DFT results

Q: What does r2SCAN+U give for the (11-20) face of Zn4CoO5 [#156] (top layer Zn4CoO5, then Zn4CoO5, pattern: 2 of 2 that end so)?
A: The moment within spheres of topmost atoms (Co) is 2.40 μB.

Task: estimate the r²SCAN result for the (101) face of Sr2RhO3 [#71] (top layer Sr, then O).
Answer: moment within spheres of topmost atoms (Rh) 0.46 μB

Q: What does r2SCAN+rVV10 give for the (0001) face of FeGa2S4 (iron thiogallate) [#164] (top layer S, then Ga)?
A: The moment within spheres of topmost atoms (Fe) is 3.43 μB.

Q: What does r2SCAN+rVV10 give for the (110) face of AgVP2S6 [#13] (top layer half a plane of S, then S, Ag, P, half a plane of S and S)?
A: The moment within spheres of topmost atoms (V) is 1.70 μB.

Q: What does r²SCAN give for the (10-10) surface of TaMn2 [P63/mmc] (ending in half a plane of Mn over 2 Mn and 2 Ta)?
A: The moment within spheres of topmost atoms (Mn) is 3.90 μB.

Q: What does r²SCAN give for the (100) surface of NbCoRuZn [F-43m] (ending in half a plane of NbZn over CoRu)?
A: The moment within spheres of topmost atoms (Co) is 1.52 μB.

Task: estimate the r²SCAN result for the (10-10) surface of hcp Gd [P63/mmc] (ending in Gd over Gd).
Answer: moment within spheres of topmost atoms (Gd) 7.73 μB

Q: What does r²SCAN give for the (100) face of MgTaCoIr [#216] (top layer half a plane of MgTa, then CoIr)?
A: The moment within spheres of topmost atoms (Co) is 1.44 μB.

Task: estimate the r2SCAN+U result for the (110) surface of MnFeSi2O6 [C2/c] (ending in O over Mn).
Answer: moment within spheres of topmost atoms (Mn) 4.02 μB and moment within spheres of topmost atoms (Fe) 3.38 μB

Task: estimate the r²SCAN result for the (11-22) face of Sc5Bi3S [#193] (top layer Bi, then 2 Sc).
Answer: moment within spheres of topmost atoms (Sc) 0.38 μB

Q: What does r2SCAN+U give for the (001) face of CaFe2O4 (monocalcium ferrite) [#62] (top layer O, then O and Ca)?
A: The moment within spheres of topmost atoms (Fe) is 3.88 μB.

Task: estimate the r²SCAN result for the (110) face of Mn5Ge2 [#72] (top layer Mn, then Ge).
Answer: moment within spheres of topmost atoms (Mn) 3.99 μB

Task: estimate the r2SCAN+U result for the (-112) face of triclinic bismuth nickel oxide (top layer half a plane of O, then half a plane of O, 2 O and O).
Answer: moment within spheres of topmost atoms (Ni) 1.61 μB

Q: What does r²SCAN give for the (112) surface of Sc2Ni3Pt3 [Pmmm] (ending in Sc2Ni3Pt3 over Sc2Ni3Pt3)?
A: The moment within spheres of topmost atoms (Ni) is 0.64 μB.

Task: estimate the r2SCAN+U result for the (11-20) face of LiNbO3-type nickel titanium trioxide (top layer O, then O and O).
Answer: moment within spheres of topmost atoms (Ni) 1.65 μB

Q: What does r²SCAN give for the (10-10) face of Hf6FeGa2 [#189] (top layer Hf, then Ga)?
A: The moment within spheres of topmost atoms (Fe) is 0.88 μB.